Calculated properties

## Heusler Pd₂ZrAl (Fm-3m), structure optimized with r2SCAN
r2SCAN results
remark: the lattice has imaginary phonons at 295 K in one or more functionals
average Fermi velocity: 4.86 ×10⁵ m/s

## LaCu4P3 (P4/nmm), r2SCAN structure
HSE06 results
average Fermi velocity: 6.88 ×10⁵ m/s

## MgNi₂Sn (Fm-3m), structure optimized with r2SCAN
PBEsol results
average Fermi velocity: 6.95 ×10⁵ m/s

## Os₂B₃ (P6₃/mmc), structure optimized with r2SCAN
HSE06 results
average Fermi velocity: 9.40 ×10⁵ m/s

## A15 Nb₃Os, structure optimized with r2SCAN
LAK results
average Fermi velocity: 5.20 ×10⁵ m/s

## orthorhombic BaNi₂P₄, r2SCAN-optimized geometry with lattice parameters a < b < c
HSE06 results
average Fermi velocity: 6.75 ×10⁵ m/s

## Zr₅Sn₃N (P6₃/mcm), structure optimized with r2SCAN
LAK results
average Fermi velocity: 3.33 ×10⁵ m/s

## Zr₃Cu₄Si₆ (I4/mmm), structure optimized with r2SCAN
r2SCAN+SOC results
average Fermi velocity: 6.16 ×10⁵ m/s